First-principles data

formula & space group & case & theory & density of states within about 0.4 eV of the Fermi energy [states/eV per atom] \\
\hline
NbVMo3 & C2/c & Ti substituting for Mo (next to 7 Mo, 6 Nb and 1 V), 1 in 18 & SOGGA & 0.735 \\